With r²SCAN, we obtain for the La$_{3}$Fe$_{2}$Sb$_{6}$ (101) surface (P2$_{1}$/m, #11) a work function φ of 4.3 eV.
With GGA-PBEsol, we obtain for LaYGe$_{2}$ (Pmn2$_{1}$, #31) a calculated band gap E$_{g}$ of 0.0 eV.
Calculations on CaSn(PO4)2 (C2/m) with r²SCAN yield a theoretical density of 3.83 g/cc, an E$_{compound}$ − E$_{competing}$ phases of 2 meV per atom and a cohesive energy of 5.45 eV/atom.
Calculations on In$_{3}$Al$_{3}$SiS$_{8}$ (P222, #16) (element: In) with r2SCAN, with a core hole yield an average In 3d5/2 binding energy (core-hole method) of 444.25 eV and a site-to-site spread in In 3d5/2 binding energy (max − min) of 0.56 eV.